DFT results

At the r²SCAN level, a neutral Va_Y center in rhombohedral Y₃VCo₈ (space group No. 160) shows a net magnetic moment of the vacancy supercell relative to the pristine supercell of -1.81 μ_B.
According to r2SCAN+rVV10, a neutral Hg vacancy in HgBeSe2 (space group I-42d) has a net magnetic moment of the vacancy supercell relative to the pristine supercell of 0.00 μ_B.
At the r²SCAN level, a neutral Va_K center in orthorhombic K₂AsH (space group No. 63) shows a net magnetic moment of the vacancy supercell relative to the pristine supercell of 0.92 μ_B.
At the r²SCAN level, a neutral Va_Nb center in orthorhombic Nb₂Pt₃ (space group No. 71) shows a net magnetic moment of the vacancy supercell relative to the pristine supercell of 0.00 μ_B.
At the r²SCAN level, a neutral O vacancy in Sr2RhO4 (space group I41/acd) shows a net magnetic moment of the vacancy supercell relative to the pristine supercell of 0.02 μ_B.
According to r2SCAN+rVV10, a neutral Se vacancy in NaTb3Se4 (space group Pm-3m) (remark: 4f moments left out) has a net magnetic moment of the vacancy supercell relative to the pristine supercell of 0.00 μ_B.
At the r²SCAN level, a neutral Cu vacancy in Cu2HgSnS4 (space group I-42m) shows a net magnetic moment of the vacancy supercell relative to the pristine supercell of 0.00 μ_B.
At the r²SCAN level, a neutral Va_Li center in layered antiperovskite Li₇O₂Br₃ (space group No. 139) shows a net magnetic moment of the vacancy supercell relative to the pristine supercell of 1 μ_B.